Calculated properties

Al2PdAu (space group Fm-3m) by PET-OMat-S (machine-learned potential) -> lowest optical phonon at the zone centre (negative if imaginary) 80.19 cm⁻¹